Calculated properties

According to r²SCAN, Y_Sc× in yttrium scandium indium nitride (YSc2InN) in No. 123 (30-atom host supercell) has an average outward displacement of the defect's nearest neighbors of 0.091 Å and a maximum host-atom displacement of 0.091 Å.

According to r²SCAN, V_N× (site 1 of 5) in Al2B4N5As in No. 8 (24-atom host supercell) has an average outward displacement of the defect's nearest neighbors of -0.039 Å and a maximum host-atom displacement of 0.355 Å.

At the r²SCAN level, V_Zn× (site 4 of 4) in Zn4Cd2S3Se3 in No. 156 (48-atom host supercell) shows an average outward displacement of the defect's nearest neighbors of -0.045 Å and a maximum host-atom displacement of 0.252 Å.

According to r²SCAN, a neutral Zr vacancy in Y3Zr2N4 in P-3m1 (36-atom cell) has an average outward displacement of the defect's nearest neighbors of 0.168 Å and a maximum host-atom displacement of 0.199 Å.

At the r²SCAN level, V_Ni× (site 3 of 5) in manganese nickel arsenide (MnNi14As) in No. 123 (32-atom host supercell) shows an average outward displacement of the defect's nearest neighbors of -0.021 Å and a maximum host-atom displacement of 0.026 Å.

At the PBEsol level, V_Ti× (14-fold site) in Ti3Fe4Ga intermetallic in No. 123 (32-atom host supercell) shows an average outward displacement of the defect's nearest neighbors of -0.029 Å and a maximum host-atom displacement of 0.120 Å.

At the r²SCAN level, Ir_Zn× in zinc iridium fluoride (ZnIrF6) in No. 148 (32-atom host supercell) shows an average outward displacement of the defect's nearest neighbors of -0.007 Å and a maximum host-atom displacement of 0.098 Å.

According to PBEsol, a neutral Au vacancy (next to 5 Au, 4 In and 1 Sn) in Au6In2Sn in C2/m (27-atom cell) has an average outward displacement of the defect's nearest neighbors of -0.021 Å and a maximum host-atom displacement of 0.275 Å.

According to PBEsol, V_Co× in MnCoGa2 intermetallic in No. 123 (32-atom host supercell) has an average outward displacement of the defect's nearest neighbors of -0.033 Å and a maximum host-atom displacement of 0.068 Å.

At the r²SCAN level, V_Cu× (next to 12 Cu) in AgCu9 intermetallic in No. 83 (30-atom host supercell) shows an average outward displacement of the defect's nearest neighbors of -0.024 Å and a maximum host-atom displacement of 0.025 Å.

At the r²SCAN level, V_Mn× in MnCu2SbS4 in No. 121 (32-atom host supercell) shows an average outward displacement of the defect's nearest neighbors of -0.027 Å and a maximum host-atom displacement of 0.157 Å.

At the r²SCAN level, Si_Sn× in tin silicide (SnSi4) in No. 8 (30-atom host supercell) shows an average outward displacement of the defect's nearest neighbors of -0.177 Å and a maximum host-atom displacement of 0.197 Å.

According to r²SCAN, V_N× (site 4 of 7) in indium gallium aluminum nitride (InGa2Al4N7) in No. 160 (42-atom host supercell) has an average outward displacement of the defect's nearest neighbors of 0.007 Å and a maximum host-atom displacement of 0.138 Å.

According to r²SCAN, Pd_Mg× (next to 4 Hf, 2 Mg and 8 Pd) in Mg3HfPd4 intermetallic in No. 139 (32-atom host supercell) has an average outward displacement of the defect's nearest neighbors of 0.015 Å and a maximum host-atom displacement of 0.101 Å.

According to r²SCAN, Zr_Ti× in TiZr2GeO8 in No. 21 (48-atom host supercell) has an average outward displacement of the defect's nearest neighbors of 0.096 Å and a maximum host-atom displacement of 0.121 Å.

According to r2SCAN+D3(BJ), V_Se× (site 3 of 8) in In6SSe8 in No. 8 (45-atom host supercell) (remark: doubtful: the cells may differ in a second way, such as a distortion that only some of them made, so their differences needn't come from the stated change) has an average outward displacement of the defect's nearest neighbors of -0.240 Å.

At the r²SCAN level, a neutral Zn vacancy in LaIrZn in Pnma (24-atom cell) shows an average outward displacement of the defect's nearest neighbors of 0.140 Å and a maximum host-atom displacement of 0.262 Å.

According to r²SCAN, V_Se× (site 3 of 5) in Zn5MgSSe5 in No. 8 (36-atom host supercell) has an average outward displacement of the defect's nearest neighbors of -0.268 Å and a maximum host-atom displacement of 0.672 Å.

According to r²SCAN, V_Ba× (site 1 of 2) in barium hafnium telluride (Ba2HfTe4) in No. 11 (28-atom host supercell) has an average outward displacement of the defect's nearest neighbors of 0.018 Å and a maximum host-atom displacement of 0.268 Å.

According to r2SCAN+rVV10, V_Nb× in MoNbSe2Te2 in No. 187 (24-atom host supercell) has an average outward displacement of the defect's nearest neighbors of 0.070 Å and a maximum host-atom displacement of 0.100 Å.

According to r²SCAN, V_Se× (site 1 of 3) in Tl2SiSe3 in No. 2 (36-atom host supercell) (remark: doubtful: a label or description may not fit the structure that was computed) has an average outward displacement of the defect's nearest neighbors of -0.383 Å.

According to r²SCAN, I_Br× (5-fold site) in MoRb2Br5I in No. 107 (36-atom host supercell) has an average outward displacement of the defect's nearest neighbors of 0.057 Å and a maximum host-atom displacement of 0.100 Å.

At the r²SCAN level, a neutral O vacancy (site 1 of 2) in Rb2PdPtO4 in Pm (32-atom cell) shows an average outward displacement of the defect's nearest neighbors of -0.075 Å and a maximum host-atom displacement of 0.143 Å.

According to PBEsol, V_Pd× in Ti3CoPd2 intermetallic in No. 123 (24-atom host supercell) has an average outward displacement of the defect's nearest neighbors of -0.020 Å and a maximum host-atom displacement of 0.090 Å.

At the HSE06 level, a neutral Al-on-Ag antisite in LiAgAl2S4 in I-42m (40-atom cell) shows an average outward displacement of the defect's nearest neighbors of 0.149 Å and a maximum host-atom displacement of 0.203 Å.

At the r²SCAN level, La_Al× (4-fold site) in LaGaAl3 intermetallic in No. 107 (45-atom host supercell) shows an average outward displacement of the defect's nearest neighbors of 0.204 Å and a maximum host-atom displacement of 0.270 Å.

According to r²SCAN, a neutral O vacancy in CaCoTeO6 in P312 (27-atom cell) has an average outward displacement of the defect's nearest neighbors of 0.216 Å and a maximum host-atom displacement of 0.257 Å.

According to r2SCAN+D3(BJ), V_S× (site 1 of 4) in tantalum tin sulfide (TaSn3S8) in No. 164 (36-atom host supercell) has an average outward displacement of the defect's nearest neighbors of 0.400 Å and a maximum host-atom displacement of 0.432 Å.

According to r²SCAN, a neutral P vacancy in SrMoNiP2 in I-4m2 (25-atom cell) has an average outward displacement of the defect's nearest neighbors of -0.065 Å and a maximum host-atom displacement of 0.290 Å.

At the r²SCAN level, Co_Rh× in TaRhCoZn intermetallic in No. 119 (32-atom host supercell) shows an average outward displacement of the defect's nearest neighbors of -0.039 Å and a maximum host-atom displacement of 0.050 Å.

At the r²SCAN level, Rh_Ga× in RhPdZnGa intermetallic in No. 99 (32-atom host supercell) shows an average outward displacement of the defect's nearest neighbors of 0.005 Å and a maximum host-atom displacement of 0.129 Å.

At the PBEsol level, V_Co× (8-fold site) in Fe3Co2Ga3 intermetallic in No. 160 (48-atom host supercell) shows an average outward displacement of the defect's nearest neighbors of -0.117 Å and a maximum host-atom displacement of 0.244 Å.